Compound  Symmetry  System  Method  Remark  Result
trigonal Ru2Mo2CP3  P3m1, No. 156  (0001) biaxial strain, ε_∥ = +2.25%, ε_⊥ = 0  DFT (r2SCAN)  -  density of states within about 0.2 eV of the Fermi energy 0.600 states/eV per atom; strain energy per atom 18.87 meV per atom; mean biaxial stress (tension positive) 9.694 GPa
cubic intermetallic NbMo  Pm-3m, No. 221  -  DFT (PBEsol)  -  density of states within about 0.2 eV of the Fermi energy 0.580 states/eV per atom
rhombohedral intermetallic IrAg  R-3m, No. 166  -  DFT (PBE)  doubtful  density of states within about 0.2 eV of the Fermi energy 1.183 states/eV per atom
monoclinic intermetallic W3Ag  P2/m, No. 10  at 2.5 GPa  DFT (PBE)  -  density of states within about 0.2 eV of the Fermi energy 0.649 states/eV per atom